DFT results

lead molybdenum fluoride (PbMoF6) (No. 225) was studied in DFT-PBEsol, where its formation energy from the elements equals -2.4 eV atom⁻¹.

Within DFT-r2SCAN, Ba3Nb2TiO9 (P-3m1) is found to have a formation energy from the elements of -3.2 eV atom⁻¹.

Within DFT-PBEsol, strontium zinc hydride (Sr2ZnH6) (No. 164) is found to have a formation energy from the elements of -0.4 eV atom⁻¹.

strontium titanium oxide (Sr2Ti3O8) (No. 12) was studied in MACE-MPA-0 (machine-learned potential), where its formation energy from the elements equals -3.3 eV atom⁻¹.

Within DFT-HSE06, Lu2NBi (No. 129) (remark: doubtful: it includes the strain energy of another functional's geometry) is found to have a formation energy from the elements of -1.4 eV atom⁻¹.

Y5HfN6 (C2/m) was studied in MACE-MPA-0 (machine-learned potential), where its formation energy from the elements equals -1.8 eV atom⁻¹.

AsInS2 (No. 160) was studied in LAK, where its formation energy from the elements equals -0.2 eV atom⁻¹.

barium strontium calcium telluride (BaSr2CaTe4) (No. 10) was studied in DFT-HSE06 (remark: doubtful: it includes the strain energy of another functional's geometry), where its formation energy from the elements equals -1.9 eV atom⁻¹.

Zr2GeAs3 (No. 115) was studied in DFT-HSE06, where its formation energy from the elements equals -0.9 eV atom⁻¹.

lanthanum iron nickel oxide (La2FeNiO6) (No. 148) was studied in DFT-r2SCAN (remark: doubtful: the run may have ended in a false, metastable or unconverged electronic or spin state), where its formation energy from the elements equals -2.6 eV atom⁻¹.

gold germanide (Au3Ge) (No. 59) was studied in DFT-PBEsol, where its formation energy from the elements equals 0.0 eV atom⁻¹.

Within AM05, calcium zinc oxide (Ca4ZnO5) (No. 79) (remark: doubtful: it includes the strain energy of another functional's geometry) is found to have a formation energy from the elements of -2.7 eV atom⁻¹.

IrPtPdSi3 (P4mm) was studied in LAK (remark: doubtful: it includes the strain energy of another functional's geometry), where its formation energy from the elements equals -0.1 eV atom⁻¹.

Within PBEsol+D3, Cu2Al2SeTe3 (C2) (remark: doubtful: it includes the strain energy of another functional's geometry) is found to have a formation energy from the elements of -0.3 eV atom⁻¹.

silver mercury gallium telluride (AgHg2GaTe4) (No. 82) was studied in MACE-MPA-0 (machine-learned potential), where its formation energy from the elements equals -0.3 eV atom⁻¹.

cesium hafnium oxide (Cs2HfO3) (No. 63) was studied in MACE-MPA-0 (machine-learned potential), where its formation energy from the elements equals -2.6 eV atom⁻¹.